Calculated properties

With PBEsol on HSE06 geometries, we obtain for Be substituting for Al paired with Ca substituting for Al in wurtzite aluminum nitride (charge -1, spin 1/2, about C1 symmetry, nucleus: Be with 4 N at 1.79 to 1.82 Å, part of the defect, 1.79 Å from the atom with the most spin) a ⁹Be Fermi contact parameter of 3.33 MHz, an axial component b of the beryllium-9 hyperfine tensor (A∥ = A_iso + 2b) of -0.68 MHz, an e²qQ/h (⁹Be) of 0.30 MHz and a N↑ − N↓ in the atom's Voronoi cell of -0.002 electrons.